Task: estimate the HSE06 result for N on O's site in InGaZnO4 (P2/m) (Ga and Zn ordered in rows, charge +1, spin 1, on the O site with 2 Ga and 2 Zn at a mean 1.99 Å, about Cs symmetry, nucleus: Zn with 3 O at 1.95 to 1.97 Å and 1 N at 2.04 Å, 2.04 Å from the atom with the most spin, mean of 2 alike) (remark: this charge is never the stable one; the isotropic part lacks core polarization).
Answer: a_iso(⁶⁷Zn) -17.6 MHz and b(⁶⁷Zn) (hyperfine convention A∥ = a + 2b) 4.00 MHz

Q: What does r2SCAN on HSE06 geometries give for Al on Zn's site next to a vacancy of Zn in wurtzite ZnO (P63mc) (charge 0, spin 1/2, about C1 symmetry, nucleus: Zn with 4 O at 1.93 to 2.01 Å, 2.01 Å from the atom with the most spin) (remark: the isotropic part lacks core polarization)?
A: The a_iso(⁶⁷Zn) is -17.8 MHz and the b(⁶⁷Zn) (hyperfine convention A∥ = a + 2b) is 2.69 MHz.